Calculated properties

Q: What does r²SCAN give for AlTi4C3 (P63/mmc, No. 194)?
A: The volume is 12 Å³/atom.

Q: What does r²SCAN+rVV10 give for YBi3S6 (R-3) (remark: with spin-orbit coupling)?
A: The energy above competing phases is 89 meV/atom.

Task: estimate the ensemble Monte Carlo (on r²SCAN's valleys corrected by HSE06) result for calcium indate (Fd-3m, No. 227).
Answer: electron mobility along the field by Monte Carlo 250 cm²/(V s), mean energy of electrons at 300 kV/cm 0.199 eV, mean velocity of electrons over their first 50 nm at 300 kV/cm 1.83 10⁷ cm/s and drift velocity of electrons at 300 kV/cm 1.95 10⁷ cm/s

Q: What does r²SCAN give for the (2 2 1) face of trinickel silicide (Pm-3m, No. 221) (ISPIN = 1)?
A: The work function is 4.7 eV.

Q: What does GGA-PBEsol give for FeSb4 (C2/m) (temperature: 300) (remark: without scattering by electrons; metallic, and in good metals electrons carry most of the heat; the lattice part leaves out scattering by electrons, so may be too high)?
A: The lattice thermal conductivity in its best direction at 300 K by the Boltzmann equation in PBEsol is 11.20 W/(m K), the mean lattice thermal conductivity with one isotope of each element at 300 K by the Boltzmann equation in PBEsol is 9.54 W/(m K), the lattice thermal conductivity along a at 300 K by the Boltzmann equation in PBEsol is 10.41 W/(m K), the lattice thermal conductivity along b at 300 K by the Boltzmann equation in PBEsol is 8.92 W/(m K) and the lattice thermal conductivity along c at 300 K by the Boltzmann equation in PBEsol is 8.39 W/(m K).

Q: What does r²SCAN give for Hf2N (Pnnm)?
A: The energy of formation is -1.4 eV/atom.

Task: estimate the r²SCAN+rVV10 result for the (11-23) face of SnIn4Se8 (R3m, No. 160).
Answer: surface energy 0.4 J/m2

Q: What does an independent-particle absorption spectrum (r²SCAN, shifted to HSE06's gap) give for Sn2MnO6 (P42/mnm, No. 136)?
A: The long-wave birefringence by independent particles is 0.132, the spread of the onset of absorption between polarisations is 0.26 eV, the long-wave refractive index by independent particles is 2.21, the electronic permittivity by independent particles is 4.88, the limiting solar efficiency of a film 50 nm thick is 0.2 % and the calculated height of the onset of absorption above the band gap is 1.16 eV.

Q: What does r²SCAN give for Zn2CdMgO4 (I-42m, No. 121)?
A: The density is 5.38 g/cm³, the energy above competing phases is 71 meV/atom and the cohesive energy is 3.93 eV/atom.

Task: estimate the r²SCAN result for In2HgCu2S5 (Cm, No. 8).
Answer: shear modulus 24 GPa and Young's modulus 64 GPa

Q: What does r²SCAN give for Hf3AlN (Cmcm)?
A: The density is 11.55 g/cm³, the energy above competing phases is -37 meV/atom, the cohesive energy is 6.60 eV/atom and the states at Fermi level is 0.46 per eV per atom.
Measurements on Hf3AlN (phase not stated) find a density of 11.2 g/cm³ (ceramic).

Q: What does r²SCAN give for Hf3SiO8 (P-43m, No. 215)?
A: The lattice thermal conductivity along a at 300 K by the Boltzmann equation in r2SCAN is 6.52 W/(m K), the lattice thermal conductivity along b at 300 K by the Boltzmann equation in r2SCAN is 6.52 W/(m K), the lattice thermal conductivity along c at 300 K by the Boltzmann equation in r2SCAN is 6.52 W/(m K), the free path beyond which half of the heat is carried at 300 K by the Boltzmann equation in r2SCAN is 19.9 nm, the mean lattice thermal conductivity with one isotope of each element at 300 K by the Boltzmann equation in r2SCAN is 6.54 W/(m K) and the share of the heat-carrying phonons' scattering that is by four-phonon collisions at 300 K by the Boltzmann equation in r2SCAN is 8.8 %.

Q: What does r²SCAN give for Mn2SiB2 (Cmmm)?
A: The density is 5.83 g/cm³, the energy above competing phases is 77 meV/atom, the cohesive energy is 5.00 eV/atom and the states at Fermi level is 0.17 per eV per atom.

Task: estimate the GGA-PBEsol result for CuCa4 (Cmcm, No. 63).
Answer: volume 33 Å³/atom

Task: estimate the r²SCAN result for LiCu (Fd-3m).
Answer: net moment 0.0 μB/atom

Q: What does r²SCAN give for HfSc2N3 (I4/mmm, No. 139)?
A: The calculated band gap is 0.0 eV.